LDA run on CoNiCu2 in R-3m finished: density of states within about 0.2 eV of the Fermi level = 1.022 states/eV per atom, mean Fermi velocity = 2.922 10⁵ m/s, spin polarisation near the Fermi level = -54.05 %, largest spin moment on one atom = 1.456 μB
PBEsol+D3(BJ) run on CsK2Br3(010) in Immm, t_film = 3.4 Å finished: electron affinity = 1.50 eV
HSE06 run on Au3In2Bi2 in C2/m, (001) surface, 5.7 Å film finished: density of states within about 0.2 eV of the Fermi level = 0.253 states/eV per atom
mTASK run on ZrTeSe4 in P2/m, two-dimensional structure, number of layers: 2 finished: electron affinity = 4.17 eV